First-principles data

According to PBEsol+DMFT, ZrMn6GaPb5 in P-6m2, no. 187 (lattice parameters set to ZrMn6GaGe5 values) has a calculated band gap of 0.00 eV.
According to optB88-vdW, Ti3TaAl2N2 in P-6m2, no. 187 (remark: doubtful: it includes the strain energy of another functional's geometry) has a formation energy per atom of -1.26 eV/atom.